Q: What does r2SCAN give for TaRuFe4 (F-43m, No. 216)?
A: The atomic volume is 13.0 Å³ per atom.

Q: What does r2SCAN give for AgLiIn2Se4 (I-4, No. 82)?
A: The atomic volume is 27.2 Å³ per atom.

Task: estimate the LDA result for AlGa3N2P2 (P3m1, No. 156).
Answer: calculated energy band gap 0.00 eV

Task: estimate the PET-OMAD-S (machine-learned potential) result for PbGe2Si2 (Imm2, No. 44).
Answer: Voigt–Reuss–Hill shear modulus 26.76 GPa, Hill Young's modulus EH 69.81 GPa, Poisson's ratio (Voigt–Reuss–Hill average) 0.304, longitudinal wave speed cL in a polycrystal 4.156 km/s, transverse sound velocity vt of the polycrystalline aggregate 2.204 km/s and elastic-constant Debye temperature TD 252.1 K